Simulation summary

CaAl2Si2-type BaMg2As2 (P-3m1) by r2SCAN+rVV10 and r2SCAN → ⟨ħω_LO⟩ 26 meV
Ga₄SrO₇ (Pmn2₁) by r²SCAN → one-dimensional rms displacement of Sr atoms at 0 K 0.051 Å, one-dimensional rms displacement of Ga atoms at 0 K 0.040 Å, one-dimensional rms displacement of O atoms at 0 K 0.061 Å
ordered Ba₀.₂Sr₀.₈FeO₃ (P4/mmm), temperature: 300 K by r2SCAN+U → cubic anharmonic force as a percentage of the harmonic force at classical thermal displacements 17, percentage contribution of four-phonon processes to the scattering of heat-carrying phonons 9
CaCu3O4 (Pm-3n), at 600 K by r²SCAN → lattice thermal conductivity 7.1 W m⁻¹ K⁻¹, lattice thermal conductivity without isotope scattering 7.2 W m⁻¹ K⁻¹, κph with boundary scattering for 100 nm grains 5.7 W m⁻¹ K⁻¹, thermal diffusivity α (lattice only) 1.9 mm²/s, volumetric heat capacity at constant volume 3.67 MJ/(m³ K), heat-capacity-weighted anharmonic phonon linewidth as a percentage of frequency 2.7
ScAsO3 (C2/c), at 600 K by r²SCAN → median free path of the heat carriers 21 nm, median speed of heat-carrying phonons 3.0 km s⁻¹, κ-weighted median phonon relaxation time 5.3 ps
Rh₂CaO₄ (Pnma), holes by HSE06 with spin–orbit coupling (remark: The holes are so heavy that they may hop rather than move in bands, which the calculation assumes) → maximum power factor divided by relaxation time at 300 K 9.6 ×10¹⁰ W/(m K² s), maximum power factor divided by relaxation time at 600 K 13 ×10¹⁰ W/(m K² s), maximum power factor divided by relaxation time at 900 K 12 ×10¹⁰ W/(m K² s)
In2CrTe4 (P-3m1) by r2SCAN+rVV10 → average frequency weighted by the In partial VDOS 112 1/cm, average frequency weighted by the Cr partial VDOS 152 1/cm, average frequency weighted by the Te partial VDOS 96 1/cm
cubic CaSiO₃ perovskite by r²SCAN → Froehlich coupling parameter of the electron polaron 1.77, electron polaron binding energy 170 meV, electron effective mass including polaronic renormalisation 0.55 m0, Fröhlich coupling constant α for holes 3.21, hole polaron binding energy 316 meV, hole effective mass including the polaron correction 3.1 m0
SnIn₂ZnAs₄ (I4̄2m) by HSE06 with spin–orbit coupling → thermoelectric power of the undoped crystal parallel to the a axis at 300 K -678 μV K⁻¹, thermoelectric power of the undoped crystal parallel to the a axis at 600 K -331 μV K⁻¹, thermoelectric power of the undoped crystal parallel to the a axis at 900 K -212 μV K⁻¹, intrinsic Scc(300 K) -671 μV K⁻¹, intrinsic Scc(600 K) -324 μV K⁻¹, intrinsic Scc(900 K) -206 μV K⁻¹
InVO₈Se₂ (Pm), holes by r2SCAN with spin–orbit coupling → absolute Seebeck coefficient S(T = 600 K) at doping level N = 1e+18 cm⁻³ 706 μV K⁻¹, absolute Seebeck coefficient S(T = 600 K) at doping level N = 1e+19 cm⁻³ 508 μV K⁻¹, absolute Seebeck coefficient S(T = 600 K) at doping level N = 1e+20 cm⁻³ 311 μV K⁻¹, absolute Seebeck coefficient S(T = 600 K) at doping level N = 1e+21 cm⁻³ 132 μV K⁻¹
Na3BO3 (P21/c), holes by r2SCAN with spin–orbit coupling (remark: The holes are so heavy that they may hop rather than move in bands, which the calculation assumes) → maximum power factor divided by relaxation time at 300 K 6.8 ×10¹⁰ W/(m K² s), maximum power factor divided by relaxation time at 600 K 7.7 ×10¹⁰ W/(m K² s), maximum power factor divided by relaxation time at 900 K 6.7 ×10¹⁰ W/(m K² s)
ZnCaO₂ (Pna2₁) by r²SCAN (remark: signs depend on the cell's orientation) → piezoelectric matrix element d15 (strain-charge form) -8.0 pC/N, piezoelectric matrix element d24 (strain-charge form) -6.6 pC/N, piezoelectric matrix element d31 (strain-charge form) -34.8 pC/N, piezoelectric matrix element d32 (strain-charge form) -144 pC/N, piezoelectric matrix element d33 (strain-charge form) 248 pC/N